* initially unpassivated aluminum (111) surface with oxygen adsorbed to an areal density of 21.8 atoms/nm², removal of one surface atom as Al(g), 0.83 nm² cell: rev-vdW-DF2//r2SCAN+rVV10 (remark: not checked against measurements; a rebuilt layer, which a real surface needn't reach; an upper bound) E_removal (easiest site found, any ligands from the surface) 5.16 eV
* Si(111), with one H on each top Si atom, after adsorbing 5.2 HCl per nm², removal of one surface atom as SiCl2(g), 1.15 nm² cell: RPBE//r2SCAN+rVV10 (remark: not checked against measurements; a rebuilt layer, which a real surface needn't reach; an upper bound) E_removal (easiest site found, any ligands from the surface) 1.00 eV
* Si0.5Ge0.5(100)-(2×1), with one H on each dimer atom, after replacing 0.8 H per nm² by Br, removal of one surface atom as SiBr(g), 1.23 nm² cell: r2SCAN+rVV10 (remark: not checked against measurements; an upper bound; one random arrangement of the alloy) E_removal (easiest site found, any ligands from the surface) 6.22 eV
* initially bare Cu(111), after adsorbing 6.1 F per nm², removal of one surface atom as Cu(g), 0.66 nm² cell: rev-vdW-DF2//r2SCAN+rVV10 (remark: not checked against measurements; an upper bound) E_removal (easiest site found, any ligands from the surface) 3.92 eV